Computed values

At the DFT-LDA level, a rutile TiO2 supercell (8 formula units) with 4 Sn substituting for Ti (one SQS supercell relaxed to zero stress, Cm symmetry, parent rutile axes, a ≤ b) (remark: not checked against measurements; the cell is polar, so this may be a frozen ferroelectric's response; undoped rutile TiO2 comes out much too soft; includes local shifts around the defects) shows an ionic contribution to the polarization based on formal charges of 5.0 μC/cm².

According to transition-state theory on PBE0-D3(BJ), the gas-phase reaction SiMe3(NEtMe) → SiHMe3 + MeN=CHMe (remark: not checked against measurements) has a log10 of the HPL rate constant k∞ in s⁻¹ at 200 °C of -21.8, a log10 of the HPL rate constant k∞ in s⁻¹ at 300 °C of -15.7 and a log10 of the HPL rate constant k∞ in s⁻¹ at 400 °C of -11.4.

At the RPBE ΔSCF on r2SCAN+rVV10 geometries level, a C atom (bonded to H and 2 C, and to Si of the surface; one of 3 alike) of intact adsorbed benzene on bare Pnma-NiSi(010) (shortest cell edge along b) (adsorbate coverage of 0.89 per nm²) (remark: not checked against measurements; the thin slab distorts; the surface is metastable, as it has a lower form) shows a core-level C 1s binding-energy shift (relative to C bonded to H and 2 C in gaseous C6H6, after adding the adsorbate-free surface's work function) of -1.15 eV.

According to r2SCAN on PBEsol geometries, a-Al2Lu (melt-quench model) (remark: a learned potential made the glass) has an approximate aluminum share of the summed partial densities of states at the Fermi energy of 22 % and an approximate lutetium share of the summed partial densities of states at the Fermi energy of 78 %.

At the transition-state theory on rev-vdW-DF2//r2SCAN+rVV10 level, SiH4 adsorbed on clean Cu(111) surface (0.88 nm² supercell, gas pressure 10 Pa) (remark: this method missed its lab check on desorption) shows a base-10 logarithm of the equilibrium fractional coverage of the intact adsorbate at 250 °C, without reactions of -9.1.

According to a collision-limit estimate on r2SCAN-D4//PBE0-D3(BJ), the gas-phase reaction HfCl3(NMe2) → HfCl3 + NMe2 (remark: not checked against measurements) has a maximum possible log10 k∞ at 200 °C, k∞ in s⁻¹ of -23.0, a maximum possible log10 k∞ at 300 °C, k∞ in s⁻¹ of -15.7 and a maximum possible log10 k∞ at 400 °C, k∞ in s⁻¹ of -10.6.

At the transition-state theory on optB88-vdW//r2SCAN+rVV10 level, the reaction O-H* + Si2H6 → O-SiH3* + SiH4 on methylated a-SiO2 (SiOCH model) with 2.8 Si-CH3 and 1.4 OH per nm² (1.45 nm² supercell, gas pressure 10 Pa) (remark: r2SCAN+rVV10 missed its lab check on sticking probabilities; one patch of a glass that a learned potential made; the slab may have a lower form; with estimated vibrations) shows a log10 of the net rate per site in s⁻¹ at 150 °C, for this reaction in the absence of competing ones of -14.8, a log10 of the net rate per site in s⁻¹ at 250 °C, for this reaction in the absence of competing ones of -11.9, a log10 of the net rate per site in s⁻¹ at 350 °C, for this reaction in the absence of competing ones of -9.9 and a log10 of the net rate per site in s⁻¹ at 450 °C, for this reaction in the absence of competing ones of -8.4.

According to r2SCAN meta-GGA, a complex of N replacing O and N replacing O (N_{O}–N_{O}) in corundum (Al2O3) (most stable configuration of each charge state) (remark: not checked against measurements) has a (2+/1+) double donor level above the valence band of 1.33 eV, a linear pressure coefficient of ε(+2/+1) − E_VBM of -17 meV/GPa and a linear pressure coefficient of E_CBM − ε(+2/+1) of 66 meV/GPa.

At the r2SCAN ΔSCF on r2SCAN+rVV10 geometries level, an O atom (bonded to P) of gaseous phosphoryl chloride (POCl3) (isolated molecule) shows an O 1s binding energy (referenced to the vacuum level, calibrated to one measured line) of 537.92 eV, an O 1s binding energy shift relative to O bonded to 2 H in gas-phase H2O of -1.98 eV, an O 1s CLS in the initial-state approximation, relative to O bonded to 2 H in an isolated H2O molecule of 0.12 eV and a final-state component ΔE_final of the O 1s shift from O bonded to 2 H in H2O gas of -2.10 eV.

According to HSE06 hybrid DFT, monoclinic (P21/c) HfO2 with Al on 6.25% of the cation sites and compensating vacancies on 1.56% of the O sites, with the dopants filling adjacent cation planes in turn, normal to the polar phase's b axis (stress-free, Hf30Al2O63 cell) (remark: not checked against measurements) has a tr(ε_∞)/3 of 4.17.

At the r2SCAN+rVV10 level, SiH3(NEt2) adsorbed on fluorinated monoclinic HfO2(-111), with 18.3 F per nm² (coverage 0.76 × 10¹⁴ cm⁻², molecular state) (remark: not checked against measurements; the surface is metastable, as it has a lower form; a bond of the surface opens) shows an adsorption energy E_ads (negative = exothermic) of -0.86 eV.

According to HSE06 (relaxed in HSE06), oxygen vacancy in amorphous indium–gallium–zinc oxide (In:Ga:Zn atomic ratio 1:3:2) (realization no. 1 of the 168-atom cell) (remark: a learned potential made the glass; not checked against measurements; the RPA puts such levels lower in energy; corrected for the glass's own relaxation) has a (+2/0) charge transition level below the conduction band minimum, between the most stable site of each charge state of -0.11 eV.